Simulation summary

When Zr8N3O2 (C2/m) is calculated with DFT (PBEsol), the density of states within about 0.4 eV of the Fermi level is 0.524 states/eV per atom.
When VWB4 (Pmmm) is calculated with DFT-LDA, the density of states within about 0.4 eV of the Fermi level is 0.481 states/eV per atom.
We ran DFT (PBEsol) on Ni substituting for Pd in ZrPdIn5 (P4/mmm) (1 in 4) and found that its density of states within about 0.4 eV of the Fermi level is 0.484 states/eV per atom.
We ran r2SCAN meta-GGA on a neutral Co-on-Zr antisite in Zr4Co7Ge6 (Im-3m) (34-atom cell) and found that its density of states within about 0.4 eV of the Fermi level is 0.511 states/eV per atom, its spin polarisation near the Fermi level is 8.58 % and its largest spin moment on one atom is 1.807 μB.
We ran vdW-DF3-opt1 on a neutral vacancy on the Ge sublattice (site 3 of 4) in calcium digermanide (P-3m1) (36-atom cell) and found that its density of states within about 0.4 eV of the Fermi level is 0.227 states/eV per atom.
We ran HISS on La replacing Hf (site 1 of 2) in Hf2ZrTaS8 (P2/m) (1 in 4) and found that its density of states within about 0.4 eV of the Fermi level is 0.188 states/eV per atom.
We ran vdW-DF3-opt2 on Cu3Au2Sn (C2) and found that its density of states within about 0.4 eV of the Fermi level is 0.278 states/eV per atom.
We ran BEEF-vdW on La6SbTe3S2 (C2/m) and found that its density of states within about 0.4 eV of the Fermi level is 0.671 states/eV per atom.